Simulation summary

SrRh2(SeO3)4 (P2/m), calculated at 300 K
functional: DFT-r2SCAN
median mean free path of heat-carrying phonons: 25 nm
v_median of heat-carrying phonons: 2.6 km s⁻¹
median lifetime of heat-carrying phonons: 9.3 ps

In7GaP8 (F-43m), at 600 K
functional: r2SCAN+rVV10
median mean free path of heat-carrying phonons: 180 nm
v_median of heat-carrying phonons: 2.3 km s⁻¹
median lifetime of heat-carrying phonons: 70 ps